DFT results

InB2P2Sb (space group P3m1) by HSE06 -> shear modulus (Hill average) 67.19 GPa, Young's modulus (Hill average) 164.0 GPa, elastic constant C11 179.2 GPa, elastic constant C12 49.18 GPa, elastic constant C13 44.38 GPa, elastic constant C33 255.5 GPa
ZnAgYLa (space group No. 216) by PET-MAD-S 1.6 (machine-learned potential) -> shear modulus (Hill average) 20.43 GPa, Young's modulus (Hill average) 54.44 GPa, elastic constant C11 72.95 GPa, elastic constant C12 44.65 GPa, elastic constant C44 26.14 GPa, Poisson's ratio (Hill average) 0.332
SnAgNiPd (space group No. 119) by SevenNet-0 (machine-learned potential) (remark: doubtful: it relaxed to a cell whose proportions differ from the given one's by over 8%) -> shear modulus (Hill average) 12.48 GPa, Young's modulus (Hill average) 36.19 GPa, elastic constant C11 131.3 GPa, elastic constant C12 105.7 GPa, elastic constant C13 121.5 GPa, elastic constant C33 137.3 GPa
TaTi5C4Si2 (space group P3m1) by SevenNet-l3i5 (machine-learned potential) -> shear modulus (Hill average) 104.9 GPa, Young's modulus (Hill average) 265.0 GPa, elastic constant C11 323.9 GPa, elastic constant C12 121.6 GPa, elastic constant C13 121.3 GPa, elastic constant C33 306.9 GPa
GaB$_3$As$_3$Bi (space group No. 156) by PET-OMAD-S (machine-learned potential) -> shear modulus (Hill average) 58.37 GPa, Young's modulus (Hill average) 146.9 GPa, elastic constant C11 176.4 GPa, elastic constant C12 72.83 GPa, elastic constant C13 42.19 GPa, elastic constant C33 247.2 GPa
SnNiIn (space group No. 129) by MACE-MPA-0 (machine-learned potential) -> shear modulus (Hill average) 23.95 GPa, Young's modulus (Hill average) 64.50 GPa, elastic constant C11 107.8 GPa, elastic constant C12 46.28 GPa, elastic constant C13 43.46 GPa, elastic constant C33 154.3 GPa
aluminum vanadate (space group No. 216) by PBEsol+U -> shear modulus (Hill average) 22.94 GPa, Young's modulus (Hill average) 63.89 GPa, elastic constant C11 118.0 GPa, elastic constant C12 89.72 GPa, elastic constant C44 31.73 GPa
RbKS5 (space group Cm) by PET-OMat-S (machine-learned potential) -> shear modulus (Hill average) 3.00 GPa, Young's modulus (Hill average) 7.87 GPa, Poisson's ratio (Hill average) 0.309, longitudinal speed of sound in a polycrystal 2.340 km/s, transverse speed of sound in a polycrystal 1.229 km/s, elastic Debye temperature 126.3 K